{"compound": "cubic Au(100) deposited on hexagonal CuScO2(10-10)", "method": "r2SCAN+rVV10", "closest atomic contact across the interface [Å]": 2.32, "interface dipole potential [eV]": 0.72}
{"compound": "interface between Al3Ru and a-Al2O3", "method": "r2SCAN meta-GGA", "remark": "a learned potential made the glass; this method failed a lab check: effective work function on HfO₂", "Φ_m,eff [eV]": 3.618}